Calculated properties

When the reaction O-H* + (O)2InMe* → (O)3In* + CH4 (later ligand exchange; following O-H* + InMe3 → O-InMe2* + CH4 and then O-H* + O-InMe2* → (O)2InMe* + CH4; the grafted In is bonded to two O and one OH of the surface) on hydroxylated α-Al2O3 (0001) with a bridging OH density of 15.3 nm⁻² (lateral cell size 1.37 nm²) is calculated with r2SCAN+rVV10, the TS bond length of the new H-C bond is 1.34 Å, the TS bond length of the scissile O-H bond is 1.34 Å, the TS bond length of the scissile In-C bond is 2.40 Å and the saddle-point imaginary-mode frequency (lower bound) is 1317 1/cm. When a complex of a Zn-for-Ga substitution and the N vacancy in wurtzite GaN [P63mc] (charge +1, spin 1/2, about Cs symmetry, nucleus: Ga with 4 N at 1.93 to 2.00 Å, 5.28 Å from the atom with the most spin, mean of 2 alike) is calculated with r2SCAN on HSE06 geometries (remark: this charge is never the stable one), the ⁶⁹Ga nuclear quadrupole coupling eQV_zz/h is 15.6 MHz and the spin-up minus spin-down electron count in the atom's Voronoi cell is 0.004 electrons.